When the yttrium-vacancy pair (Y_Al–V_Al) in alpha-Al2O3 (ground-state structure at each charge state q) is calculated with DD-r2SCAN (remark: not checked against measurements), the lowest principal value of the elastic dipole (positive if it expands the crystal) (charge -3, Fermi level at the valence band top) is 22.7 eV, the middle principal value of the elastic dipole (positive if it expands the crystal) (charge -3, Fermi level at the valence band top) is 34.8 eV and the highest principal value of the elastic dipole (positive if it expands the crystal) (charge -3, Fermi level at the valence band top) is 46.2 eV. We ran HSE06 on the titanium-vacancy pair (Ti_Si–V_C) in 4H-SiC (P63mc) (ground-state structure at each charge state q) (remark: the spin is unsure; not checked against measurements) and found that its lowest principal value of the elastic dipole (positive if it expands the crystal) (charge 0) is -8.8 eV, its middle principal value of the elastic dipole (positive if it expands the crystal) (charge 0) is -2.3 eV and its highest principal value of the elastic dipole (positive if it expands the crystal) (charge 0) is 12.2 eV.